{"formula": "CaNa2S2", "sg": "P-3m1", "xc": "mBEEF", "harmonic mean of the directional hole effective masses [m₀]": 1.616}
{"formula": "Tl3In2Cl2Br3", "sg": "Cm", "xc": "optB88-vdW", "remark": "doubtful", "harmonic mean of the directional hole effective masses [m₀]": 0.434}
{"formula": "YAgSe2", "sg": "C2/m", "xc": "r2SCAN meta-GGA", "harmonic mean of the directional hole effective masses [m₀]": 0.396, "maximum phonon frequency at Γ (simulation cell) [1/cm]": 203.6}
{"formula": "PbZnCd2Se2Te2", "sg": "Cm", "xc": "HISS", "harmonic mean of the directional hole effective masses [m₀]": 0.470, "alloy formation enthalpy from the Cm parent compounds PbCd3Se2Te2 and PbZn3Se2Te2 [meV/atom]": -7.784}
{"formula": "Cd2SnGeBr8", "sg": "P-1", "xc": "DFT-LDA", "remark": "doubtful", "harmonic mean of the directional hole effective masses [m₀]": 1.153}
{"formula": "Pb4S3Se", "sg": "C2/m", "xc": "AM05", "remark": "doubtful: the gap is so narrow that the bands may be inverted", "harmonic mean of the directional hole effective masses [m₀]": 0.110}
{"formula": "K2AcLaTe4", "sg": "P2/m", "xc": "r2SCAN meta-GGA", "harmonic mean of the directional hole effective masses [m₀]": 0.519}
{"formula": "CsRbLi4As2", "sg": "Pmm2", "xc": "DFT (PBEsol)", "remark": "doubtful", "harmonic mean of the directional hole effective masses [m₀]": 0.383}